DFT results

BiIrCl6 (C2) by r²SCAN+rVV10 shifted to the HSE06 gap => refractive index extrapolated to infinite wavelength 2.08, ion-clamped dielectric constant 4.33, refractive index at 589 nm 2.16, long-wavelength birefringence 0.098, birefringence at 589 nm 0.112, Abbe number 18